DFT results

When a short-circuited CoSi2(001)/ZrO2(001)/CoSi2(001) capacitor with a ferroelectric Pca2_1 film and Si-terminated electrodes (8 cation planes in the film, lattice mismatch taken up by straining the CaF2-type CoSi2, sharp-interface monodomain model, polarization relative to the cubic fluorite parent) is calculated with r²SCAN+rVV10 (remark: not checked against measurements), the out-of-plane internal field E_int in the film (positive if parallel to the polarization) is -0.2 MV/cm.

When an isolated pair of neutral As and I atoms (lowest electronic state found, relative to the separate atoms) is calculated with scalar-relativistic Hartree-Fock (remark: not checked against measurements), the interaction energy at a separation of 0.3 Å is 10354.9 eV, the interaction energy at a separation of 0.35 Å is 7032.4 eV, the interaction energy at a separation of 0.4 Å is 4942.9 eV, the interaction energy at a separation of 0.45 Å is 3477.8 eV, the interaction energy at a separation of 0.5 Å is 2521.4 eV and the interaction energy at a separation of 0.6 Å is 1432.6 eV.

We ran r²SCAN+rVV10 on Mg/W co-doped tetragonal Hf0.5Zr0.5O2 (P42/nmc) with 3.12% Mg and 3.12% W on the cation sites (relaxed lattice parameters and positions (zero stress), one Hf15Zr15MgWO64 SQS, no configurational averaging) and found that its cell volume divided by the number of cation sites is 33.31 Å^3.

We ran ωB97M-V/SMD//B3LYP-D4 on the aqueous cleavage of the In-O bond of In(OH)2(H2O)-OGa(OH)2(H2O) (a cluster model of an oxide of In, Ga, Zn or Sn, such as IGZO or ITO) by HF (3 additional explicit waters, etchant concentration 1 mol/L, via initial coordination of the entering group to the metal) (remark: this method missed its lab check; includes the metal's uptake of water; the metal may hold too few waters; forms with a further bridge, which can be much lower, were left out) and found that its reactant complex (RC) electronic energy relative to infinitely separated reactants is -134.7 kJ/mol, its electronic energy of the first transition state relative to the separated reactants (In-F forms and In-O breaks) is -104.1 kJ/mol, its Eel(intermediate) − Eel(separated reactants) with the bond intact and a new non-H2O ligand on the metal is -147.3 kJ/mol, its electronic energy of the indium–oxygen bond cleavage transition state (TS2) referenced to the infinitely separated reactants is -102.4 kJ/mol and its electronic energy ΔE of the product complex referenced to the free reactants is -125.3 kJ/mol.